Computed values

We ran DFT (PBEsol) on B11 TiAu in P4/nmm, no. 129 and found that its mean density of states in a window of roughly ±0.2 eV centred on E$_F$ is 0.523 states/eV per atom, its mean Fermi velocity ⟨v$_F$⟩ is 4.248 10⁵ m/s, its VRH shear modulus G is 71.66 GPa, its isotropic Young's modulus in the Voigt–Reuss–Hill (VRH) scheme is 187.4 GPa, its stiffness matrix element C11 is 209.1 GPa and its stiffness matrix element C12 is 140.5 GPa.